Calculated properties

Q: What does r2SCAN-D4//ωB97X-D3(BJ) give for the gas-phase dissociative electron attachment e⁻ + GeH3(tBu) → GeH3 + tBu⁻ (remark: not checked against measurements)?
A: The thermochemical threshold energy at 0 K is 2.86 eV.

Task: estimate the r2SCAN-D4//ωB97X-D3(BJ) result for the gas-phase dissociative ionization e⁻ + 1,4-C6H4(NH2)2 → C6H7N2 (SMILES [NH]c1ccc(N)cc1) + H⁺ + 2 e⁻ (parent molecule: 1,4-diaminobenzene).
Answer: thermochemical threshold energy at 0 K 17.05 eV

Q: What does r2SCAN-D4//ωB97X-D3(BJ) give for the gas-phase dissociative electron attachment e⁻ + n-C5H12 → CH3CH2CHCH2CH3 + H⁻ (parent molecule: pentane) (remark: not checked against measurements)?
A: The thermochemical threshold energy at 0 K is 3.24 eV.

Task: estimate the r2SCAN-D4//ωB97X-D3(BJ) result for the gas-phase dissociative ionization e⁻ + Ru(allyl)Cl(CO)2 → Ru(allyl)Cl(CO) + CO⁺ + 2 e⁻ (remark: not checked against measurements).
Answer: thermochemical threshold energy at 0 K 15.18 eV

Q: What does PBE0-D3(BJ)//ωB97X-D3(BJ) give for the gas-phase dissociative ionization e⁻ + AsFBr → AsF⁺ + Br + 2 e⁻ (remark: not checked against measurements)?
A: The thermochemical threshold energy at 0 K is 12.21 eV.

Q: What does B2GP-PLYP-D3(BJ)//ωB97X-D3(BJ) give for the reaction GeH2(C2H4)(g) + e⁻ → GeH2(g) + C2H4⁺(g) + 2e⁻ (remark: not checked against measurements)?
A: The thermochemical threshold energy at 0 K is 11.05 eV.

Q: What does B2GP-PLYP-D3(BJ)//ωB97X-D3(BJ) give for the gas-phase dissociative electron attachment e⁻ + CH2FCH=CH2 → C2H3 + CH2F⁻ (parent molecule: 3-fluoropropene) (remark: not checked against measurements)?
A: The thermochemical threshold energy at 0 K is 4.17 eV.

Q: What does ωB97M-V//ωB97X-D3(BJ) give for the gas-phase dissociative ionization e⁻ + TeCl(OMe) → Te(OMe) + Cl⁺ + 2 e⁻ (remark: not checked against measurements)?
A: The thermochemical threshold energy at 0 K is 15.71 eV.

Task: estimate the r2SCAN-D4//ωB97X-D3(BJ) result for the gas-phase dissociative ionization e⁻ + SeCl(OiPr) → Se(OiPr) + Cl⁺ + 2 e⁻ (remark: not checked against measurements).
Answer: thermochemical threshold energy at 0 K 15.70 eV

Task: estimate the B2GP-PLYP-D3(BJ)//ωB97X-D3(BJ) result for the gas-phase ion-pair formation e⁻ + Ge(OH)(OtBu) → Ge(OH)⁺ + OtBu⁻ + e⁻ (remark: not checked against measurements).
Answer: thermochemical threshold energy at 0 K 9.12 eV

Q: What does r2SCAN-D4//ωB97X-D3(BJ) give for the gas-phase dissociative ionization e⁻ + SiI2 → SiI + I⁺ + 2 e⁻ (remark: not checked against measurements)?
A: The thermochemical threshold energy at 0 K is 13.23 eV.

Task: estimate the PBE0-D3(BJ)//ωB97X-D3(BJ) result for the ionizing electron–GeO(OH) collision in the gas phase that yields the GeO cation, a neutral OH fragment and 2 free electrons (remark: not checked against measurements).
Answer: thermochemical threshold energy at 0 K 12.44 eV

Task: estimate the ωB97M-V//ωB97X-D3(BJ) result for the gas-phase dissociative ionization e⁻ + Mo(CO)(PMe3) → Mo(CO)⁺ + PMe3 + 2 e⁻ (remark: not checked against measurements; far from the other functionals).
Answer: thermochemical threshold energy at 0 K 7.64 eV

Task: estimate the PBE0-D3(BJ)//ωB97X-D3(BJ) result for the gas-phase dissociative ionization e⁻ + P(tBu)Cl2 → P(tBu)Cl⁺ + Cl + 2 e⁻ (remark: not checked against measurements).
Answer: thermochemical threshold energy at 0 K 11.21 eV

Q: What does ωB97M-V//ωB97X-D3(BJ) give for the gas-phase ion-pair formation e⁻ + Htriaz → (CH3)2CHNNNH⁻ + iPr⁺ + e⁻ (parent molecule: 1,3-diisopropyltriazene) (remark: not checked against measurements)?
A: The thermochemical threshold energy at 0 K is 8.66 eV.

Q: What does PBE0-D3(BJ)//ωB97X-D3(BJ) give for the gas-phase dissociative ionization e⁻ + Ta(NEt)H3 → Ta(NEt)H2⁺ + H + 2 e⁻ (remark: not checked against measurements)?
A: The thermochemical threshold energy at 0 K is 10.31 eV.